First-principles data

SevenNet-l3i5 (machine-learned potential) run on Hf₄Zn₂Cd₅ in P2/m finished: volume = 20.3 Å³ per atom
GGA-PBEsol run on VCoGe in P63mc finished: volume = 12.6 Å³ per atom
r²SCAN-L run on Nb₆FeSb₂ in P6̄2m finished: volume = 18.2 Å³ per atom
r²SCAN run on Al6Si5 in R-3c finished: volume = 19.2 Å³ per atom